| Formula | Symmetry | Case | Functional | Result |
|---|---|---|---|---|
| Ti3VC2N2 | Cm | - | optB88-vdW | density of states N(E) averaged over approximately EF ± 0.2 eV 0.428 states/eV per atom |
| ZrWHf2N4 | P-3m1 | - | revTPSS | density of states N(E) averaged over approximately EF ± 0.2 eV 0.445 states/eV per atom |
| Fe2CoAl | P4/mmm | +1.5% shear strain between [110] and [001] | DFT-PBEsol | density of states N(E) averaged over approximately EF ± 0.2 eV 0.937 states/eV per atom; average vF 2.418 10⁵ m/s; spin polarization ratio near the Fermi energy -60.08 %; max. atomic spin moment ms 1.942 μ_B; E_strained − E_unstrained 1.084 meV per atom; shearing stress (τ) 2.049 GPa |
| Zr2TiNiSi4 | Pm | -2% uniaxial strain along [010] | DFT-r2SCAN | density of states N(E) averaged over approximately EF ± 0.2 eV 0.453 states/eV per atom; E_strained − E_unstrained 3.838 meV per atom; uniaxial tensile stress (negative in compression) -3.836 GPa |
| Hf2TiMoSi4 | Pm | +2% equibiaxial strain in (001) | DFT-PBE | density of states N(E) averaged over approximately EF ± 0.2 eV 0.617 states/eV per atom; E_strained − E_unstrained 9.866 meV per atom; mean in-plane normal stress in the tension-positive convention 4.853 GPa |
| Ti4HfCN4 | R3m | - | r²SCAN+SOC | density of states N(E) averaged over approximately EF ± 0.2 eV 0.370 states/eV per atom |
| Ba2LaIrO6 | R-3 | +2.4% equibiaxial strain in (0001) | revPBE | density of states N(E) averaged over approximately EF ± 0.2 eV 0.375 states/eV per atom; spin polarization ratio near the Fermi energy -92.68 %; max. atomic spin moment ms 1.147 μ_B |
| SbTaBi2I2 | P-6m2 | - | DFT-r2SCAN | density of states N(E) averaged over approximately EF ± 0.2 eV 0.622 states/eV per atom |